SiCl4/TiC(100), clean surface, non-dissociative adsorption, θ = 0.82 nm⁻² by r2SCAN+rVV10 => Q_Bader(adsorbate), net -0.10 e, ΔWF on adsorption 0.53 eV